DFT results

## OH-terminated amorphous SiO2 (4.1 OH nm⁻²), reacted Hf(OEt)4 (split into C6H15HfO3 (on O) and C2H5O (on Si)), at a coverage of 0.34/nm²
r2SCAN on r2SCAN+rVV10 geometries results
remark: one small patch, and a learned potential made the glass; the surface is metastable, as it has a lower form; other products may be lower
shift of the vacuum level by the adsorbate (relative to the adsorbate-free surface): -0.19 eV

## hydroxylated α-Al2O3(0001) surface with 15.3 bridging OH groups per nm², intact adsorbed SiH2Cl2, at a coverage of 0.73/nm²
r2SCAN on r2SCAN+rVV10 geometries results
remark: a bond of the surface opens
shift of the vacuum level by the adsorbate (relative to the adsorbate-free surface): 1.24 eV